{"compound": "Mg2V2O7", "space_group": "C2/c", "method": "r²SCAN shifted to the HSE06 gap", "long-wavelength limit of the optical refractive index n∞": 1.91, "electronic contribution to the dielectric constant": 3.65, "refractive index at 589 nm": 1.96, "long-wavelength birefringence": 0.072, "Δn at 589 nm": 0.074, "Abbe's number": 24}
{"compound": "Cd3GeCl8", "space_group": "R-3m", "method": "r²SCAN+rVV10 shifted to the HSE06 gap", "long-wavelength limit of the optical refractive index n∞": 1.94, "electronic contribution to the dielectric constant": 3.78, "refractive index at 589 nm": 1.99, "long-wavelength birefringence": 0.060, "Δn at 589 nm": 0.065, "Abbe's number": 27}